Q: What does HSE06 hybrid DFT give for a defect pair of O replacing N and the H interstitial in wurtzite AlN (charge +1, spin 1/2, about Cs symmetry, nucleus: Al with 3 N at 1.87 to 1.89 Å, 1 H at 1.96 Å and 1 O at 1.98 Å, 1.96 Å from the atom with the most spin, mean of 2 alike) (remark: this charge is never the stable one; the isotropic part lacks core polarization)?
A: The aluminum-27 A-tensor principal value closest to zero is -23.0 MHz, the ²⁷Al principal hyperfine constant A_ii (middle in magnitude) is -28.8 MHz and the largest-magnitude principal component of A(²⁷Al) is -29.7 MHz.

Task: estimate the HSE06 hybrid DFT result for an O interstitial in α-Al2O3 (R-3c, rhombohedral) (charge +1, spin 1/2, about C1 symmetry, nucleus: Al with 6 O at 1.81 to 1.98 Å, 2.44 Å from the atom with the most spin) (remark: the isotropic part lacks core polarization).
Answer: aluminum-27 A-tensor principal value closest to zero 3.33 MHz, ²⁷Al principal hyperfine constant A_ii (middle in magnitude) 3.57 MHz and largest-magnitude principal component of A(²⁷Al) 8.30 MHz